DFT results

Calculations on CdPbSe$_{2}$ (P4/nmm) with DFT (PBEsol) (remark: doubtful: the gap is so narrow that the bands may be crossed or inverted) yield a calculated lowest direct bandgap of 0.884 eV.
With AM05, we obtain for SrSiF6 (R-3) a calculated lowest direct bandgap of 7.385 eV.